TbAg2In (Fm-3m), (111) surface, ending in half a plane of In over Ag; r2SCAN; outer atoms move out from slab middle (In): -0.27 Å
La3Ga2Sn3 (Cmcm), (110) surface, ending in Sn over Sn and 2 La; r2SCAN; outer atoms move out from slab middle (Sn): 0.13 Å
(001) Hf5TiN6 surface (C2/m, #12), terminated by a half-occupied layer of Hf, with 3 N beneath; r2SCAN; outer atoms move out from slab middle (Hf): -0.21 Å
(100) CuPtPSe2 surface (Cmc21, #36), CuPtPSe2-terminated, with CuPtPSe2 beneath; r2SCAN; outer atoms move out from slab middle (Pt): -0.35 Å; outer atoms move out from slab middle (P): -0.17 Å; outer atoms move out from slab middle (Cu): -0.37 Å
(20-1) MnTa2Te6 surface (C2/m, #12), Te-terminated, with 2 Te beneath; r2SCAN+rVV10; outer atoms move out from slab middle (Te): -0.01 Å
(010) BaMn3O6 surface (C2/m, #12), BaMn3O6-terminated, with BaMn3O6 beneath; r2SCAN; outer atoms move out from slab middle (Ba): 0.05 Å
(10-12) Ca6FeN5 surface (P63/mcm, #193), Ca-terminated, with N, Ca, N, Ca and N beneath; r2SCAN; outer atoms move out from slab middle (Ca): -0.09 Å
(110) TaPtAl surface (F-43m, #216), TaPtAl-terminated, with TaPtAl beneath; r2SCAN; outer atoms move out from slab middle (Ta): -0.02 Å; outer atoms move out from slab middle (Pt): -0.14 Å; outer atoms move out from slab middle (Al): -0.08 Å
CaAl2Si2-type BaCd2As2 (P-3m1), (10-12) surface, ending in half a plane of Ba over Cd; r2SCAN+rVV10; outer atoms move out from slab middle (Ba): -0.09 Å
(410) SrMgSi2 surface (Pnma, #62), Si-terminated, with Si and 2 Si beneath; r2SCAN; outer atoms move out from slab middle (Si): -0.08 Å
(100) BiScO4 surface (Cmmm, #65), O-terminated, with BiScO2 beneath; r2SCAN; outer atoms move out from slab middle (O): -0.05 Å
(100) Lu3Cu4Si4 surface (Immm, #71), Lu3Cu4Si4-terminated, with Lu3Cu4Si4 beneath; r2SCAN; outer atoms move out from slab middle (Lu): 0.00 Å; outer atoms move out from slab middle (Si): 0.08 Å; outer atoms move out from slab middle (Cu): -0.15 Å
Lu2O2(O2) (C2/m), (010) surface, ending in LuO2 over LuO2; r2SCAN; outer atoms move out from slab middle (O): -0.02 Å; outer atoms move out from slab middle (Lu): -0.15 Å
(001) Nd2Zn5Sn surface (Cmcm, #63), terminated by a half-occupied layer of NdZnSn, with Zn beneath; r2SCAN; outer atoms move out from slab middle (Zn): -1.39 Å; outer atoms move out from slab middle (Nd): -0.16 Å; outer atoms move out from slab middle (Sn): -0.09 Å
Mg4Ag3 (I4/mmm), (101) surface, ending in half a plane of Ag over Ag and Mg; r2SCAN; outer atoms move out from slab middle (Ag): -0.21 Å
(011) RbHg2 surface (Imma, #74), Hg-terminated, with Hg and Rb beneath; r2SCAN; outer atoms move out from slab middle (Hg): -0.37 Å